DFT results

Compound & System & Method & Remark & Result \\
\hline
stack of nitrided SiO2 on Si(110) & interface 1 & HSE06 & one small model of the interface; this method missed its lab check & VBO (VBM of Si minus VBM of amorphous SiO$_{2}$) 3.48 eV; conduction band step going from Si up to amorphous SiO$_{2}$ 2.87 eV \\
HfO$_{2}$/SiO$_{2}$ bilayer on Si(001) & interface 3, the second interface of SiO2 with HfO2 & TASK & one small model of the interface; the same calculation in HSE06 missed its lab check & height of the valence band edge of amorphous SiO$_{2}$ above that of amorphous HfO$_{2}$ -0.66 eV; E$_{CBM}$(a-HfO$_{2}$) − E$_{CBM}$(a-SiO$_{2}$) -2.52 eV \\